First-principles data

pristine Rh(111), surface Rh atom (bonded to 9 Rh, and to W of the adsorbate; level with the adsorbate-free surface's top heavy atom) beside intact adsorbed WOCl4, surface coverage 1.01 nm⁻² by r²SCAN ΔSCF on r²SCAN+rVV10 geometries (remark: its lab check passed, but had no case like this; partly dissociated, with a bond stretched by over 18%; at best metastable, as a reacted form is lower) → Rh 3d5/2 core-level binding energy (CLBE, Fermi-level reference, aligned to one measured peak) 307.12 eV, XPS chemical shift of Rh 3d5/2 from the substrate component -0.10 eV, Rh 3d5/2 core-level shift excluding final-state screening, relative to the same line of the substrate -0.36 eV, Rh 3d5/2 XPS shift due to final-state effects, measured from the substrate's own peak 0.26 eV